Simulation summary

[r2SCAN] InGaZnO4 with an amorphous structure, H atom (neighbours Zn at 1.60 Å (which has 3 O), Zn at 1.86 Å (4 O); nearest O at 2.62 and 2.88 Å) at an O vacancy holding one H (charge -1; as H on metal; the missing O was bonded to 1 Ga and 3 Zn; nearest metals Zn at 1.8 Å, Zn at 1.9 Å, Zn at 2.0 Å, Ga at 3.0 Å and In at 3.3 Å) (remark: such values missed their lab check, which had only other elements; a learned potential made the glass; it may ionize in a larger cell; metals trap two of the electrons, and in HSE06 such forms are almost never as stable as charge +1): ²H QCC (C_Q) = 0.050 MHz, quadrupolar asymmetry = 0.43